Calculated properties

We ran PET-OMAD-S (machine-learned potential) on YLuSn (P4/nmm) and found that its lowest optical phonon at the zone centre (negative if imaginary) is 64.99 cm⁻¹.
When RhCu (I4₁/amd) is calculated with MACE-MPA-0 (machine-learned potential), the lowest optical phonon at the zone centre (negative if imaginary) is 132.7 cm⁻¹.
When W₂GaC (R3̄m) is calculated with HSE12s, the lowest optical phonon at the zone centre (negative if imaginary) is 62.56 cm⁻¹.
When AlCuSSe (C2/m) is calculated with PET-OMAD-S (machine-learned potential), the lowest optical phonon at the zone centre (negative if imaginary) is 56.65 cm⁻¹.
When Ba5Mg (Cmmm) is calculated with PET-OMat-S (machine-learned potential), the lowest optical phonon at the zone centre (negative if imaginary) is 15.47 cm⁻¹.
When NiAlAsSe (R3m) is calculated with r²SCAN, the lowest optical phonon at the zone centre (negative if imaginary) is 61.86 cm⁻¹.
We ran PET-MAD-S 1.6 (machine-learned potential) on RhSn₂ (Fddd) and found that its lowest optical phonon at the zone centre (negative if imaginary) is 48.39 cm⁻¹.
We ran MACE-MPA-0 (machine-learned potential) on Nb₂Co₃NiSi₆ (R3m) and found that its lowest optical phonon at the zone centre (negative if imaginary) is 70.64 cm⁻¹.
We ran PET-OMat-S+D3(BJ) (machine-learned potential) on Nb₂Sn₃S₁₀ (C2/m) and found that its lowest optical phonon at the zone centre (negative if imaginary) is -61.33 cm⁻¹.
When Nb₂V₂B₃ (C2/m) is calculated with PBEsol, the lowest optical phonon at the zone centre (negative if imaginary) is 172.1 cm⁻¹.
We ran PBEsol on rock salt TaC (under biaxial strain of -0.8% in the (001) plane) and found that its lowest optical phonon at the zone centre (negative if imaginary) is 552.7 cm⁻¹.
When Ce₃FeIn (Pm3̄m) is calculated with r²SCAN, the lowest optical phonon at the zone centre (negative if imaginary) is 54.88 cm⁻¹.
We ran PET-OMat-S (machine-learned potential) on Pt4GeSi (P4/mmm) and found that its lowest optical phonon at the zone centre (negative if imaginary) is 71.13 cm⁻¹.
We ran MACE-MPA-0 (machine-learned potential) on ScSnO (P4/nmm) and found that its lowest optical phonon at the zone centre (negative if imaginary) is 39.34 cm⁻¹.
When B₂Sc₃N₄P (I4̄m2) is calculated with PET-OMAD-S (machine-learned potential), the lowest optical phonon at the zone centre (negative if imaginary) is -328.4 cm⁻¹.
We ran r2SCAN+D3(BJ) on C₄H₅N₃Se (P1̄) (at 1.5 GPa) and found that its lowest optical phonon at the zone centre (negative if imaginary) is 40.78 cm⁻¹.
When RbPuCO5 (P63/mmc) is calculated with r²SCAN (remark: doubtful), the lowest optical phonon at the zone centre (negative if imaginary) is 43.09 cm⁻¹.
We ran r²SCAN on H8Ni3P2O12 (P21/c) and found that its lowest optical phonon at the zone centre (negative if imaginary) is 89.14 cm⁻¹.
When Hf3Mo2C3N2 (I4/mmm) is calculated with r²SCAN, the lowest optical phonon at the zone centre (negative if imaginary) is -47.33 cm⁻¹.
When hcp Cu (under biaxial strain of +4.5% in the (0001) plane) is calculated with GFN1-xTB (tight binding), the lowest optical phonon at the zone centre (negative if imaginary) is 78.62 cm⁻¹.
When In8Ga3 (C2/m) is calculated with PET-OMAD-S (machine-learned potential) (remark: doubtful: it relaxed to a cell whose proportions differ from the given one's by over 8%), the lowest optical phonon at the zone centre (negative if imaginary) is 29.00 cm⁻¹.
When BaPbHgO₂Cl₂ (Cm) is calculated with MACE-MPA-0+D3(BJ) (machine-learned potential), the lowest optical phonon at the zone centre (negative if imaginary) is 52.34 cm⁻¹.
We ran PBEsol on antifluorite Mg₂Si and found that its lowest optical phonon at the zone centre (negative if imaginary) is 261.2 cm⁻¹.
We ran PBEsol on CsRbBrI (P4/mmm) and found that its lowest optical phonon at the zone centre (negative if imaginary) is 24.44 cm⁻¹, its mean electronic relative permittivity is 2.738, its long-wavelength refractive index (mean over directions) is 1.655 and its birefringence (extraordinary less ordinary index) is -0.008.